Computed values

(2×1) Si0.5Ge0.5(100) with one hydrogen atom chemisorbed on each atom of the surface dimers, etch step (*Ge)(*Si)(*SiH)GeH + H2O(g) → (*Ge)(*SiH)GeH(OH) + *SiH (H2O breaking the Ge-Si back bond), at the Ge that starts bonded to H at 1.54, Si at 2.40, Si at 2.46 and Ge at 2.44 Å, whose 2.40 Å bond breaks, 1.22 nm² cell | r²SCAN+rVV10 (remark: one random arrangement of the alloy) | Ge-O distance at the transition state (a bond that the reaction forms): 1.97 Å | Si-H distance at the transition state (a bond that the reaction forms): 1.93 Å | O-H distance at the transition state (a bond that the reaction breaks): 1.11 Å | Ge-Si distance at the transition state (a bond that the reaction breaks): 3.40 Å | lower bound on the transition state's imaginary frequency: 227 cm-1